Simulation summary

At the DFT-PBEsol level, trigonal In2BP2As in P3m1, trigonal shows an elastic constant C33 of 180.4 GPa, an elastic constant C44 of 28.81 GPa, a Poisson's ratio (Hill average) of 0.348 and a Vickers hardness (empirical estimate) of 3.679 GPa.
According to SCAN, monoclinic hafnium vanadium oxide Hf3VO8 in C2/m, monoclinic has a magnetic moment of 0.08 μB per atom.